Calculations on the reaction Ni(THF)* + THF(g) → Ni(THF)2* at a top Ni atom (originally bonded to 5 Cl) on NiCl2 (10-14) surface (cell area 1.44 nm²) with rev-vdW-DF2//r2SCAN+rVV10 (remark: not checked against measurements) yield a reaction energy of the ligand's uptake of 0.09 eV. With r2SCAN+rVV10, we obtain for the reaction Hf(HCOO)* + HCOOH(g) → Hf(HCOO)2* + H* (on O) at a top Hf atom (originally bonded to 5 O) on bare a-HfO2 slab (cell area 1.19 nm²) (remark: not checked against measurements; a state may be metastable; one patch of a glass that a learned potential made) a reaction energy of the ligand's uptake of -1.90 eV. Calculations on the reaction In(CH3COO)2* + CH3COOH(g) → In(CH3COO)3* + H* (on O) at a top In atom (originally bonded to 5 O) on clean bixbyite In2O3(111) (cell area 1.78 nm²) with ωB97M-V//r2SCAN+rVV10 (remark: not checked against measurements; a state may be metastable) yield a reaction energy of the ligand's uptake of -1.62 eV. With RPBE//r2SCAN+rVV10, we obtain for the reaction AlCl* + F* + HCl(g) → AlCl2* + HF(g) at a top Al atom (originally bonded to 5 F) on (11-20) surface of α-AlF3 (cell area 1.39 nm²) (remark: not checked against measurements; a state may be metastable) a reaction energy of the ligand's uptake of 0.99 eV. With rev-vdW-DF2//r2SCAN+rVV10, we obtain for the reaction Al(acac)* + F* + Hacac(g) → Al(acac)2* + HF(g) at a top Al atom (originally bonded to 3 F and 3 O) on fluorinated α-Al2O3(0001), with 10.2 F per nm² (in a rebuilt form of the surface, 1.37 nm² cell) (remark: not checked against measurements; crowded by its periodic images; the starting site has a lower form; the surface has many rebuilt forms, and lower ones may exist) a reaction energy of the ligand's uptake of -0.43 eV. Calculations on the reaction Sn(hfac)3* + F* + Hhfac(g) → Sn(hfac)4* + HF(g) at a top Sn atom (originally bonded to 6 F) on SnF4(001) (1.65 nm² cell) with rev-vdW-DF2//r2SCAN+rVV10 (remark: not checked against measurements; a state may be metastable; crowded by its periodic images) yield a reaction energy of the ligand's uptake of 1.04 eV. Calculations on the reaction Zr(acac)* + F* + Hacac(g) → Zr(acac)2* + HF(g) at a top Zr atom (originally bonded to 6 F) on (100) surface of β-ZrF4 (cell area 1.54 nm²) with ωB97M-V//r2SCAN+rVV10 (remark: not checked against measurements; crowded by its periodic images) yield a reaction energy of the ligand's uptake of -0.51 eV. Calculations on the reaction Si* + F* + H2(g) → SiH* + HF(g) at a top Si atom (originally bonded to 3 O and 1 F) on amorphous SiO2 with 4.1 F per nm² (1.45 nm² cell) with ωB97M-V//r2SCAN+rVV10 (remark: not checked against measurements; one patch of a glass that a learned potential made) yield a reaction energy of the ligand's uptake of 1.35 eV. With RPBE//r2SCAN+rVV10, we obtain for the reaction Zr* + F* + Ga(NMe2)3(g) → Zr(NMe2)* + GaF(NMe2)2(g) at a top Zr atom (originally bonded to 6 F) on β-ZrF4(-111) (1.80 nm² cell) (remark: not checked against measurements) a reaction energy of the ligand's uptake of 0.16 eV. With ωB97M-V//r2SCAN+rVV10, we obtain for the reaction Ga* + TMEDA(g) → Ga(TMEDA)* (TMEDA = tetramethylethylenediamine) at a top Ga atom (originally bonded to 3 F and 2 O) on fluorinated β-Ga2O3 (010) surface with an F coverage of 11.6 nm⁻² (cell area 1.37 nm²) (remark: not checked against measurements; the surface is metastable, as it has a lower form) a reaction energy of the ligand's uptake of -2.88 eV. With r2SCAN+rVV10, we obtain for the reaction Sc* + F* + HCl(g) → ScCl* + HF(g) at a top Sc atom (originally bonded to 6 F) on ScF3(100) at its sixfold site (1.62 nm² cell) (remark: not checked against measurements) a reaction energy of the ligand's uptake of 0.04 eV. Calculations on the reaction HfI3* + F* + SiI4(g) → HfI4* + SiFI3(g) at a top Hf atom (originally bonded to 6 F) on amorphous HfF4 (a-HfF4) (cell area 1.39 nm²) with rev-vdW-DF2//r2SCAN+rVV10 (remark: not checked against measurements; a state may be metastable; one site of one small amorphous model) yield a reaction energy of the ligand's uptake of 0.51 eV. Calculations on the reaction CuBr* + PMe3(g) → CuBr(PMe3)* at the added Cu atom (originally bonded to 3 Cu) on Cu(111) with an adatom (cell area 1.37 nm²) with RPBE//r2SCAN+rVV10 (remark: not checked against measurements) yield a reaction energy of the ligand's uptake of -0.94 eV. Calculations on the reaction In* + F* + C2H6(g) → In(C2H5)* + HF(g) at a top In atom (originally bonded to 6 F) on InF3 (01-12) surface (cell area 1.17 nm²) with r2SCAN+rVV10 (remark: not checked against measurements; a state may be metastable) yield a reaction energy of the ligand's uptake of 1.53 eV. Calculations on the reaction Ga(acac)2* + F* + Hacac(g) → Ga(acac)3* + HF(g) at a top Ga atom (originally bonded to 5 F) on fivefold site of GaF3(01-12) (cell area 2.01 nm²) with HSE06-D3(BJ)//r2SCAN+rVV10 (remark: not checked against measurements; a state may be metastable) yield a reaction energy of the ligand's uptake of 1.07 eV. Calculations on the reaction MgCl2* + TMEDA(g) → MgCl2(TMEDA)* (TMEDA = tetramethylethylenediamine) at a top Mg atom (originally bonded to 5 O) on unpassivated MgO(100) surface (cell area 1.41 nm²) with ωB97M-V//r2SCAN+rVV10 (remark: not checked against measurements; a state may be metastable) yield a reaction energy of the ligand's uptake of -1.18 eV. Calculations on the reaction Zr(HCOO)3* + F* + HCOOH(g) → Zr(HCOO)4* + HF(g) at a top Zr atom (originally bonded to already come out onto the surface, 6.4 Å from its site, and has 6 F) on fluorinated m-ZrO2(-111), F areal density 18.0 × 10¹⁴ cm⁻² (restructured surface, 1.33 nm² supercell) with ωB97M-V//r2SCAN+rVV10 (remark: not checked against measurements; includes a rearrangement of the surface; the surface has many rebuilt forms, and lower ones may exist; the surface is metastable, as it has a lower form) yield a reaction energy of the ligand's uptake of 0.00 eV. Calculations on the reaction Zn* + F* + CH4(g) → Zn(CH3)* + HF(g) at a top Zn atom (originally bonded to 4 F and 1 O) on fluorinated wurtzite ZnO (10-10) surface with an F coverage of 11.9 nm⁻² (cell area 1.34 nm²) with RPBE//r2SCAN+rVV10 (remark: not checked against measurements; the surface is metastable, as it has a lower form) yield a reaction energy of the ligand's uptake of 1.26 eV. Calculations on the reaction Y* + F* + C2H6(g) → Y(C2H5)* + HF(g) at a top Y atom (originally bonded to 8 F) on YF3 (010) surface (cell area 1.66 nm²) with ωB97M-V//r2SCAN+rVV10 (remark: not checked against measurements) yield a reaction energy of the ligand's uptake of 2.88 eV. Calculations on the reaction Zr* + HCOOH(g) → Zr(HCOO)* + H* (on O) at a top Zr atom (originally bonded to 6 O) on clean m-ZrO2(-111) (cell area 1.33 nm²) with rev-vdW-DF2//r2SCAN+rVV10 (remark: not checked against measurements) yield a reaction energy of the ligand's uptake of -2.41 eV. Calculations on the reaction Zn* + F* + Hacac(g) → Zn(acac)* + HF(g) at the added Zn atom (originally bonded to 5 F) on ZnF2(110) plus one ZnF2 unit (cell area 1.65 nm²) with r2SCAN+rVV10 (remark: not checked against measurements) yield a reaction energy of the ligand's uptake of -0.94 eV. With r2SCAN+rVV10, we obtain for the reaction Co* + Cl* + HCOOH(g) → Co(HCOO)* + HCl(g) at a top Co atom (originally bonded to 5 Cl) on CoCl2 (10-14) surface (cell area 1.49 nm²) (remark: not checked against measurements) a reaction energy of the ligand's uptake of 0.15 eV. Calculations on the reaction La* + F* + Zn(C2H5)2(g) → La(C2H5)* + ZnF(C2H5)(g) at a top La atom (originally bonded to 9 F) on LaF3 (0001) surface (cell area 1.33 nm²) with r2SCAN+rVV10 (remark: not checked against measurements) yield a reaction energy of the ligand's uptake of 1.68 eV. With ωB97M-V//r2SCAN+rVV10, we obtain for the reaction Al* + F* + CH4(g) → Al(CH3)* + HF(g) at a top Al atom (originally bonded to 4 F and 2 O) on amorphous AlOF (a-AlOF) (restructured surface, 1.39 nm² supercell) (remark: not checked against measurements; one site of one small amorphous model) a reaction energy of the ligand's uptake of 2.09 eV. Calculations on the reaction Co(tfac)* + Htfac(g) → Co(tfac)2* + 0.5 H2(g) (tfac = trifluoroacetylacetonate) at the added Co atom (originally bonded to 3 Co) on Co(0001) with an adatom (cell area 1.31 nm²) with r2SCAN+rVV10 (remark: not checked against measurements; crowded by its periodic images) yield a reaction energy of the ligand's uptake of -2.42 eV. Calculations on the reaction Li* + F* + Hacac(g) → Li(acac)* + HF(g) at a top Li atom (originally bonded to 5 F) on LiF(100) (1.18 nm² cell) with ωB97M-V//r2SCAN+rVV10 (remark: not checked against measurements) yield a reaction energy of the ligand's uptake of 0.94 eV. Calculations on the reaction Mg* + CH3CN(g) → Mg(CH3CN)* at a top Mg atom (originally bonded to 5 Cl) on MgCl2 (10-14) surface (cell area 1.56 nm²) with ωB97M-V//r2SCAN+rVV10 (remark: not checked against measurements) yield a reaction energy of the ligand's uptake of -0.91 eV. With r2SCAN+rVV10, we obtain for the reaction Ru(CO)* + CO(g) → Ru(CO)2* at the added Ru atom (originally bonded to 3 Ru) on Ru(0001) with an adatom (cell area 1.57 nm²) (remark: not checked against measurements; a state may be metastable; its electronic state is in doubt) a reaction energy of the ligand's uptake of -1.89 eV. With r2SCAN+rVV10, we obtain for the reaction Ti(CF3COO)* + CF3COOH(g) → Ti(CF3COO)2* + H* (on O) at a top Ti atom (originally bonded to 5 O) on bare rutile TiO2(110) (1.15 nm² cell) (remark: not checked against measurements; a state may be metastable; sensitive to the slab's thickness) a reaction energy of the ligand's uptake of -1.07 eV.